Computed values

formula, space group, system, measured, method, remark, result
CsK2ScV2O8, "P-3m1, no. 164", -, -, DFT (PBE), -, ΔE_mix vs. P-3m1 Cs3ScV2O8 and P-3m1 K3ScV2O8 -20.22 meV atom⁻¹
Si5C3Ge2, "R3m, no. 160", -, -, r2SCAN meta-GGA, -, density of states within about 0.4 eV of the Fermi energy 0.164 states/eV per atom
AlIn5WO12, P1, -, -, TPSS, -, CBM effective mass 0.28 mₑ
rock-salt BaS, Fm-3m, "(110) surface, 6.8 Å film", "bulk BaS (NaCl structure, Fm-3m): smallest direct gap = 3.94 eV (2 K, at X)", HSE06 hybrid DFT, -, computed minimum vertical band gap 2.003 eV
KNaNb2O6, R3, -, -, HSE06@PBE, -, computed bandgap 4.27 eV
Hf4S4Te3Se, -, atomically thin sheet, -, r2SCAN meta-GGA, doubtful: it includes the strain energy of another functional's geometry, ΔE_mix vs. isostructural 2D HfSTe and 2D HfSSe 2.302 meV atom⁻¹
Ca3Hg3AsP2, "P-62m, no. 189", -, -, PET-MAD-S 1.6 (machine-learned potential), -, mean atomic volume 23.0 Å3/atom
MgSn3O4, "Pmm2, no. 25", "atomically thin sheet, 2 monolayers", -, PBE+D2, doubtful, E_vac − E_CBM 3.63 eV
TiSnO4(100), "Pmn2_1, no. 31", 7.7 Å thick, -, PBEsol+U, -, E_vac − E_CBM 4.55 eV
β-Sn3N4(0001), "P6_3/m, no. 176", 3.4 Å thick, -, DFT (PBEsol), -, mean nearest-neighbour distance 2.017 Å; separation of the film's two opposite outermost atomic planes 3.012 Å; smallest interatomic separation 2.003 Å
GaSb, "P3m1, no. 156", "neutral Ga-site vacancy, cell size N_atoms = 36", -, DFT (PBEsol), doubtful, cell spin magnetic moment 0.000 Bohr magnetons; highest spin magnetic moment among all atomic sites 0.000 Bohr magnetons
Li2Ga2AlGe, P1, "Pb substituting for Ga (site 3 of 4), 1 in 8", -, DFT (PBE), -, density of states within about 0.4 eV of the Fermi energy 0.219 states/eV per atom